Computed values

B3LYP-D4/C-PCM with no outer waters predicts that aqueous [Mo(C6H4O2)(H2O)4]⁺ (octahedral, quartet, ligand bound by 2 phenolic O; ligand, in any protonation state: catecholate) (remark: a structure keeps a stray imaginary mode) has a highest harmonic wavenumber of 3807 cm-1.